a bilayer of HfSSe (S-Hf-Se from the bottom) on HfS2 in AbC AbC stacking (sites lettered from the bottom, anions in capitals, strained to a common lattice) was studied in rev-vdW-DF2 (remark: not checked against measurements), where its electrostatic potential step (vacuum above minus below) equals -0.2 mV, its interlayer shear mode of rigid layers equals 16.2 cm-1 and its interlayer breathing mode of rigid layers equals 31.6 cm-1. Within HSE06-D3(BJ) on r²SCAN+rVV10 geometries, a parallel bilayer of GaSe-type AlS on HfS2 in AbC CaaC stacking (registry given bottom first, anions in caps, strained to a shared lattice constant a) (remark: not checked against measurements) is found to have an electrostatic potential step (vacuum above minus below) of 70.3 mV. Within rev-vdW-DF2, PtSSe (Se/Pt/S, bottom to top) atop monolayer PtSe2, AbC CaB stacking (registry given bottom first, anions in caps, strained to a shared lattice constant a) (remark: not checked against measurements) is found to have an electrostatic potential step (vacuum above minus below) of -700.8 mV. Within HSE06-D3(BJ) on r²SCAN+rVV10 geometries, a bilayer of GaSe-type Ga2SSe (Se-Ga-Ga-S from the bottom) on HfS2 in AbC CbbC stacking (registry given bottom first, anions in caps, strained to a shared lattice constant a) (remark: not checked against measurements) is found to have an electrostatic potential step (vacuum above minus below) of -145.2 mV. PtSSe (Se/Pt/S, bottom to top) atop monolayer PtS2, AbC AcB stacking (registry given bottom first, anions in caps, strained to a shared lattice constant a) was studied in HSE06-D3(BJ) on r²SCAN+rVV10 geometries (remark: not checked against measurements), where its electrostatic potential step (vacuum above minus below) equals -574.8 mV. a bilayer of GaSe-type Ga2SeTe (Se-Ga-Ga-Te from the bottom) in AbbA BccB stacking (stacking sequence read from the bottom up, capital letters denote anions) was studied in optB86b-vdW (remark: not checked against measurements), where its electrostatic potential step (vacuum above minus below) equals 623.9 mV, its interlayer shear mode of rigid layers equals 13.7 cm-1 and its interlayer breathing mode of rigid layers equals 23.2 cm-1. Within rev-vdW-DF2, a parallel bilayer of GaSe in AbbA BccB stacking (at +4% biaxial strain, sites lettered from the bottom, anions in capitals) (remark: not checked against measurements) is found to have an electrostatic potential step (vacuum above minus below) of -12.6 mV, an interlayer shear mode of rigid layers of 14.6 cm-1, an interlayer breathing mode of rigid layers of 25.6 cm-1 and a mean electrostatic potential at the upper layer's atoms minus the lower's of -15.0 mV. a bilayer of GaSe-type Ga2SSe (S-Ga-Ga-Se from the bottom) on SnS2 in AbC BaaB stacking (registry given bottom first, anions in caps, strained to a shared lattice constant a) was studied in HSE06-D3(BJ) on r²SCAN+rVV10 geometries (remark: not checked against measurements), where its electrostatic potential step (vacuum above minus below) equals 210.7 mV. Within rev-vdW-DF2, a bilayer of GaSe-type Ga2SeTe (Te-Ga-Ga-Se from the bottom) on SnSe2 in AbC CbbC stacking (registry given bottom first, anions in caps, strained to a shared lattice constant a) (remark: not checked against measurements; rough, as the gap is nearly or fully closed) is found to have an electrostatic potential step (vacuum above minus below) of 140.6 mV. an antiparallel bilayer of MgCl2 on GaS in AbbA CbA stacking (sites lettered from the bottom, anions in capitals, strained to a common lattice) was studied in HSE06-D3(BJ) on r²SCAN+rVV10 geometries (remark: not checked against measurements), where its electrostatic potential step (vacuum above minus below) equals 91.4 mV. a bilayer of GaSe-type In2SSe (S-In-In-Se from the bottom) on InSe in AbbA BaaB stacking (registry given bottom first, anions in caps, strained to a shared lattice constant a) was studied in rev-vdW-DF2 (remark: not checked against measurements), where its electrostatic potential step (vacuum above minus below) equals 143.6 mV, its interlayer shear mode of rigid layers equals 12.5 cm-1 and its interlayer breathing mode of rigid layers equals 24.8 cm-1. monolayer SnSSe on monolayer PtSe2, S-Sn-Se from the bottom, in the stacking halfway between AbC AbC and AbC BcA (registry given bottom first, anions in caps, strained to a shared lattice constant a) was studied in optB86b-vdW (remark: not checked against measurements), where its electrostatic potential step (vacuum above minus below) equals 272.2 mV. an antiparallel bilayer of MgBr2 on ZrSe2 midway between AbC AcB and AbC BaC stacking (sites lettered from the bottom, anions in capitals, strained to a common lattice) was studied in rev-vdW-DF2 (remark: not checked against measurements), where its electrostatic potential step (vacuum above minus below) equals 123.5 mV. an antiparallel bilayer of MgBr2 on SnSe2 midway between AbC AcB and AbC BaC stacking (sites lettered from the bottom, anions in capitals, strained to a common lattice) was studied in HSE06-D3(BJ) on r²SCAN+rVV10 geometries (remark: not checked against measurements), where its electrostatic potential step (vacuum above minus below) equals 83.4 mV. Within optB86b-vdW, a bilayer of ZrSSe (Se-Zr-S from the bottom) on GaSe in AbbA BaC stacking (sites lettered from the bottom, anions in capitals, strained to a common lattice) (remark: not checked against measurements) is found to have an electrostatic potential step (vacuum above minus below) of 3.0 mV, an interlayer shear mode of rigid layers of 12.1 cm-1 and an interlayer breathing mode of rigid layers of 29.6 cm-1. a bilayer of SnSSe (S-Sn-Se from the bottom) in AbC AcB stacking (stacking sequence read from the bottom up, capital letters denote anions) was studied in rev-vdW-DF2 (remark: not checked against measurements), where its electrostatic potential step (vacuum above minus below) equals 570.9 mV, its interlayer shear mode of rigid layers equals 17.6 cm-1 and its interlayer breathing mode of rigid layers equals 29.5 cm-1. a 180°-rotated stack of CdI2-type monolayer ZnBr2 on monolayer SnSe2 with AbC AcB registry (registry given bottom first, anions in caps, strained to a shared lattice constant a) was studied in HSE06-D3(BJ) on r²SCAN+rVV10 geometries (remark: not checked against measurements), where its electrostatic potential step (vacuum above minus below) equals 85.6 mV. Within rev-vdW-DF2, a bilayer of GaSe-type GaInSe2 (Se-Ga-In-Se from the bottom) on SnSe2 in AbC BaaB stacking (sites lettered from the bottom, anions in capitals, strained to a common lattice) (remark: not checked against measurements) is found to have an electrostatic potential step (vacuum above minus below) of -190.7 mV, an interlayer shear mode of rigid layers of 14.2 cm-1 and an interlayer breathing mode of rigid layers of 24.2 cm-1. a 5-layer stack of MoSe2 in AbA BcB CaC AbA CaC stacking (stacking sequence read from the bottom up, capital letters denote anions) was studied in HSE06-D3(BJ) on r²SCAN+rVV10 geometries (remark: not checked against measurements), where its electrostatic potential step (vacuum above minus below) equals -95.9 mV and its out-of-plane 2D polarization (positive upward) equals -0.849 pC/m. a bilayer of PtSSe (Se-Pt-S from the bottom) on H-MoTe2 midway between AbA BcA and AbA CaB stacking (registry given bottom first, anions in caps, strained to a shared lattice constant a) was studied in HSE06-D3(BJ) on r²SCAN+rVV10 geometries (remark: not checked against measurements), where its electrostatic potential step (vacuum above minus below) equals -855.8 mV. Within LDA, a 3-layer stack of α-In2Se3-type Ga2Se3 (fourfold side up) in AcBbA BaCcB CbAaC stacking (stacking sequence read from the bottom up, capital letters denote anions) (remark: not checked against measurements; rough, as the gap is nearly or fully closed) is found to have an electrostatic potential step (vacuum above minus below) of 2180.0 mV and an out-of-plane 2D polarization (positive upward) of 19.302 pC/m. Within rev-vdW-DF2, a bilayer of H-WSeTe (Se-W-Te from the bottom) in AbA BaB stacking (stacking sequence read from the bottom up, capital letters denote anions) (remark: not checked against measurements) is found to have an electrostatic potential step (vacuum above minus below) of 1265.4 mV, an interlayer shear mode of rigid layers of 15.8 cm-1 and an interlayer breathing mode of rigid layers of 25.5 cm-1. a bilayer of MoSiGeN4 (N-Ge-N-Mo-N-Si-N from the bottom) on MoSi2N4 in AbBcBbA CaAbAaC stacking (registry given bottom first, anions in caps, strained to a shared lattice constant a) was studied in HSE06-D3(BJ) on r²SCAN+rVV10 geometries (remark: not checked against measurements), where its electrostatic potential step (vacuum above minus below) equals 503.6 mV. a bilayer of PtSSe (Se-Pt-S from the bottom) on ZrS2 in AbC CaB stacking (sites lettered from the bottom, anions in capitals, strained to a common lattice) was studied in HSE06-D3(BJ) on r²SCAN+rVV10 geometries (remark: not checked against measurements), where its electrostatic potential step (vacuum above minus below) equals -675.0 mV.